DFT results

According to r2SCAN, Nb at infinite dilution in rhombohedral ScHfN2 [R-3m, no. 166] has a heat of solution of Nb of -1.01 eV, a heat of solution of Nb at saturation of 0.46 eV and a change of volume by one atom of Nb of -1.9 Å³.
At the r2SCAN level, Nb at infinite dilution in orthorhombic V3GaC [Cmcm, no. 63] shows a heat of solution of Nb of -0.01 eV, a heat of solution of Nb at saturation of 0.32 eV and a change of volume by one atom of Nb of 4.7 Å³.